| crystal | case | theory | remark | quadrupole coupling C_Q of ¹⁷O [MHz] | field-gradient asymmetry η |
|---|---|---|---|---|---|
| amorphous InGaZnO4 with a low mass density of 4.75 g cm⁻³ | O atom (bonded to 3 In and 1 Zn; 3.66 Å from the defect) at an O vacancy holding two H (charge +2; as one H on metal and a hydroxyl; the missing O was bonded to 1 In, 1 Ga and 1 Zn; nearest metals Ga at 1.8 Å, In at 2.1 Å, Zn at 2.6 Å, Ga at 3.1 Å and Zn at 3.8 Å) | r2SCAN | such values missed their lab check; a learned potential made the glass; the sign means little, as η is near 1 | 2.72 | 0.98 |
| amorphous oxide with a metal composition of In:Ga:Zn = 1:1:4 | O atom (of a hydroxyl; neighbours Zn at 2.01 Å (which has 4 O), In at 2.19 Å (6 O), Zn at 2.28 Å (5 O); H at 0.974 Å; 0.97 Å from the defect) at an O vacancy holding two H (charge +2; as one H on metal and a hydroxyl; the missing O was bonded to 2 Ga and 1 Zn; nearest metals Ga at 1.8 Å, Zn at 1.9 Å, Ga at 2.0 Å, Ga at 3.2 Å and Ga at 3.4 Å) | r2SCAN | such values missed their lab check; a learned potential made the glass | -5.68 | 0.72 |